Q: What does scalar-relativistic Hartree-Fock give for an isolated system of one neutral beryllium atom and one neutral carbon atom (lowest-lying state found, central collision (b = 0), energy in the centre-of-mass frame) (remark: not checked against measurements)?
A: The minimum approach distance at an energy of 1 eV is 1.217 Å, the minimum approach distance at an energy of 3 eV is 1.144 Å, the minimum approach distance at an energy of 10 eV is 0.989 Å, the minimum approach distance at an energy of 30 eV is 0.728 Å, the minimum approach distance at an energy of 100 eV is 0.4592 Å and the minimum approach distance at an energy of 300 eV is 0.2942 Å.